DFT results

Task: estimate the RPBE ΔSCF on r2SCAN+rVV10 geometries result for a surface Ni atom (bonded to H and 4 Si, and to Al of the adsorbate; 0.1 Å above the adsorbate-free surface's top heavy atom) beside reacted AlHMe2 (split into CH4Al (on Ni and Si) and CH3 (on Si)) on bare NiSi(010), in the setting Pnma, whose b is the shortest axis (coverage 0.89 per nm²) (remark: its lab check passed, but had no case like this; the thin slab distorts; the surface is metastable, as it has a lower form; other products may be lower).
Answer: XPS chemical shift of Ni 2p3/2 from the substrate component -0.25 eV